DFT results

Ir(111), with a quarter layer of O in fcc hollows (2×2), Si atom (in H4NSi3; bonded to 2 H and N, and to 2 Ir of the surface) of reacted trisilylamine (split into H4NSi3 (on Ir and O) and 5 × H (on Ir)), coverage 0.98 per nm²
functional: RPBE ΔSCF on r2SCAN+rVV10 geometries
remark: not checked against measurements; other products may be lower
Si 2p3/2 core-level shift (CLS) referenced to Si coordinated by 3 H and N in gas-phase SiH₃(NSi₂H₆), aligned to the vacuum level by adding the adsorbate-free surface's work function: -1.57 eV

amorphous InGaZnO4 of low density (4.75 g/cm³), O atom (bonded to 1 In and 2 Zn; 4.00 Å from the defect) at an O vacancy holding two H (charge +2; as one H on metal and a hydroxyl; the missing O was bonded to 2 In, 1 Ga and 1 Zn; nearest metals Ga at 1.9 Å, In at 2.2 Å, In at 2.6 Å, Zn at 2.6 Å and Zn at 3.5 Å)
functional: r2SCAN meta-GGA
remark: such values missed their lab check; a learned potential made the glass
¹⁷O quadrupolar coupling constant C_Q: 4.95 MHz
electric-field-gradient (EFG) asymmetry η: 0.82

antipolar orthorhombic HfO₂ (Pbca) with 6.25 cat.% La, 6.25 cat.% Gd and charge-compensating oxygen vacancies (3.12% of O sites), stress-free, Hf₂₈La₂Gd₂O₆₂ SQS supercell, one configuration
functional: r2SCAN+rVV10
remark: not checked against measurements; 4f levels left out
calculated band gap (counting any defect levels): 4.73 eV

gaseous HfO(OH)2⁻, doublet, anion of: dihydroxooxohafnium
functional: ωB97X-D3(BJ)
shortest Hf–O bond length (central atom to ligand): 1.799 Å
longest center-to-ligand Hf–O distance: 2.024 Å
smallest angle subtended at hafnium by two bonded oxygen atoms: 111 degrees
maximum bond angle θ(O-Hf-O): 112 degrees

reactant adduct of the vapor-phase abstraction step PtCl₂(CO)₂ + SiH₃ → PtCl(CO)₂ + SiH₃Cl, doublet state
functional: ωB97X-D3(BJ)
entropy relative to the separated reactants at 298 K and 1 bar: -129.0 J/(mol K)
length of the additional Pt-Si bond between the two reactants: 2.36 Å
MBO(Pt–Si) for the additional bond between reactants 1 and 2: 0.81
total Hirshfeld charge of the reactant 1 fragment: 0.02 e
α minus β electron population on the first reactant's atoms: 0.97

*CHCHCCCH → *CHCHCCC + *H on the Ni/Si-terminated NiSi(111) facet
functional: harmonic transition-state theory on optB88-vdW//rev-vdW-DF2
remark: the same calculation in rev-vdW-DF2 missed its lab check on barriers
base-10 logarithm of the forward reaction rate constant in s⁻¹ at 200 °C: -6.5
base-10 logarithm of the forward reaction rate constant in s⁻¹ at 300 °C: -3.0
base-10 logarithm of the forward reaction rate constant in s⁻¹ at 400 °C: -0.5
log10 of the reverse rate constant in s⁻¹ at 300 °C, per site at unit coverages: 0.9

aqueous [In(NH3)3(H2O)3]³⁺, octahedral, singlet
functional: B3LYP-D4/C-PCM with 12 explicit outer waters
mean indium–ammonia bond length: 2.238 Å
mean indium–oxygen distance for inner-sphere water ligands: 2.251 Å
H-bond count with outer waters (solute as donor): 10
number of hydrogen bonds donated to the solute by outer-shell water molecules: 2

the reaction SiBr2I2* → SiBr2I* + I* on Si-terminated hexagonal MoSi2(10-11)
functional: harmonic transition-state theory on optB88-vdW//rev-vdW-DF2
remark: the same calculation in rev-vdW-DF2 missed its lab check on barriers; the surface itself rearranges; no saddle, as the path falls straight to the products
base-10 logarithm of the forward reaction rate constant in s⁻¹ at 200 °C: 11.3
base-10 logarithm of the forward reaction rate constant in s⁻¹ at 300 °C: 11.6
base-10 logarithm of the forward reaction rate constant in s⁻¹ at 400 °C: 11.8
log10 of the reverse rate constant in s⁻¹ at 300 °C, per site at unit coverages: -0.2
log10 of the reactive uptake coefficient per gas-surface collision at T = 300 °C: -0.1

gaseous N2H4
functional: ωB97X-D3(BJ)
electric dipole magnitude: 2.04 D

OH-terminated amorphous Al₂O₃ (7.2 OH nm⁻²), C atom (bonded to 3 H and N; one of 6 alike) of intact adsorbed Al(NMe2)3, areal coverage of 0.90 per square nanometer
functional: r2SCAN on r2SCAN+rVV10 geometries
remark: one small patch, and a learned potential made the glass; the surface is metastable, as it has a lower form; at best metastable, as a reacted form is lower; a bond of the surface opens
C Bader charge (ground state): 0.47 e
Bader charge of C with the core hole (hole charge included): -0.75 e
screening electrons gained by the adsorbate with the core hole (Bader count, which overstates charge transfer): 0.07
range of initial-state C 1s core-level shifts among like atoms (max − min): 0.35 eV

the reaction TaCl4* → TaCl3* + Cl* on Si-terminated TaSi2(10-12)
functional: RPBE//rev-vdW-DF2
remark: this method puts whole depositions too far uphill; the surface itself rearranges
reaction energy relative to isolated adsorbed species, without coadsorbate interactions: -0.76 eV

gas-phase reaction WHCl3 → WCl2 + HCl
functional: ωB97M(2)//PBE0-D3(BJ)
remark: not checked against measurements; a ground state's spin is unsure
reaction enthalpy at 298 K: 276.8 kJ mol⁻¹

gas-phase reaction PMe2(iBu) → PMe2 + iBu
functional: a collision-limit estimate on CCSD(T)//PBE0-D3(BJ)
remark: not checked against measurements
log₁₀ of the upper-bound high-pressure-limit rate coefficient in s⁻¹ at 200 °C: -13.0
log₁₀ of the upper-bound high-pressure-limit rate coefficient in s⁻¹ at 300 °C: -7.2
log₁₀ of the upper-bound high-pressure-limit rate coefficient in s⁻¹ at 400 °C: -3.1

rutile titania in P4₂/mnm, #136, tungsten on the titanium site (WTi), charge +1, spin 1/2, about D2h symmetry, nucleus: Ti with 6 O at 1.93 to 1.99 Å, 2.98 Å from the atom with the most spin, mean of 2 alike
functional: HSE06 hybrid DFT
remark: not checked against measurements
nuclear quadrupole coupling constant C_Q of ⁴⁷Ti: -14.8 MHz
EFG asymmetry (V_xx − V_yy)/V_zz: 0.75

ruthenium metal in P6₃/mmc, #194, relaxed [0001] tensile loading at a fixed hydrostatic pressure of 8 GPa, with the pressurized crystal as the stress and strain reference
functional: r2SCAN meta-GGA
remark: past the first instability in r2SCAN
strain enthalpy at 10% tensile strain: 214.9 meV atom⁻¹
strain enthalpy at 12.5% tensile strain: 317.3 meV atom⁻¹
strain enthalpy at 15% tensile strain: 428.7 meV atom⁻¹
strain enthalpy at 17.5% tensile strain: 543.2 meV atom⁻¹
strain enthalpy at 20% tensile strain: 656.9 meV atom⁻¹
strain enthalpy at 22.5% tensile strain: 768.6 meV atom⁻¹

the gas-phase reaction CH3N(CH3)CH2CH2NCH2 → HN(CH3)2 + CH2CHNCH2
functional: ωB97M-V//PBE0-D3(BJ)
remark: this method missed its lab check on main-group barriers
ΔH‡(298 K), single step: 227.6 kJ mol⁻¹

a Ge dangling bond (backed by three Ge) near the interface of GeO2 on Ge(001) (model 2), 0.2 Å into the Ge from interface 2, total charge 0, reaction: Ge• + H2 → Ge-H + H
functional: HISS
remark: one path at one site in one model; the released atom ends up bonded, not free; not checked against measurements
formation energy of the initial state from the neutral dangling bond and gas-phase H₂: 0.16 eV
transition-state energy relative to the isolated neutral dangling bond and gas-phase H₂: 1.53 eV
final-state energy on the reaction path, measured from the unreacted neutral dangling bond and isolated H₂: 0.15 eV
reaction energy ΔE_r with non-interacting reactants and non-interacting products: 1.36 eV

CH₃CCH₂ adsorbate on Al₃Ti(110), Al-terminated
functional: rev-vdW-DF2
closest C(ads)–Al(surf) contact: 2.05 Å
d(C–H) in the adsorbate: 1.10 Å
longest C-C bond length in the adsorbate: 1.50 Å

Cu substituting for Al at the metastable form of the coincidence interface of RuAl(110) with O-terminated α-quartz SiO2(0001), substituting on the most open Al site, one solute atom per 1.26 nm², matched at 10:6 surface cells, rotated by 0°, SiO₂ strained by 1.1% and -1%
functional: r2SCAN meta-GGA
remark: not checked against measurements; an idealized interface, with no sites tried inside the SiO2; the partner has distorted; the clean interface may be only metastable; may not be fully relaxed; the host has moments that may be an artifact; the interface was relaxed in a higher electronic state
segregation energy relative to a substitutional site in bulk RuAl (negative = favorable segregation): -0.04 eV

clean Pt(111), MoCl5 adsorbed on a full inhibitor layer of 3-hexyne (bound by hexyne → C6H9* + ½ H2; 3.0 per nm²), 1.67 nm² periodic slab, gas held at 10 Pa
functional: transition-state theory on r2SCAN+rVV10
remark: not checked against measurements; each molecule is taken to wait as the bound ion; the adsorbed precursor is ionized, so this holds only at about one per cell; with estimated vibrations
lg θ_eq for molecular adsorption at 400 °C, with no reactions considered: -1.2

cleavage of Pt(CH₃)(CO)₂* into Pt(CH₃)(CO)* and CO* on PtSi(011) terminated by Si (axis convention b < a < c)
functional: r2SCAN+rVV10//rev-vdW-DF2
remark: this method puts whole depositions too far uphill; a pose with a barely broken bond is lower
reaction energy relative to isolated adsorbed species, without coadsorbate interactions: -0.27 eV

cubic STO in Pm3̄m, #221, ruthenium on the titanium site (RuTi)
functional: DD-RSH-CAM
spectral width of the emission at T = 300 K (h⁺ capture, initial q = 0): 0.70 eV

CH₃CHCHC(CH₃)O adsorbate on CoSi₂(111), Si-terminated
functional: optB88-vdW//rev-vdW-DF2
remark: the same calculation in rev-vdW-DF2 missed its lab check
ΔE_ads (negative for stable adsorption): -1.60 eV
formation energy relative to CH₄(g), H₂O(g) and H₂(g): 3.70 eV

gaseous In(allyl)Me2
functional: PBE0-D3(BJ)
dipole moment of the molecule, μ: 0.92 D
HOMO level: -6.06 eV
calculated E_gap (HOMO-LUMO): 5.14 eV
ZPE: 366.9 kJ mol⁻¹
S°(298 K): 439 J/(mol K)
harmonic wavenumber of the most intense infrared absorption: 999 cm⁻¹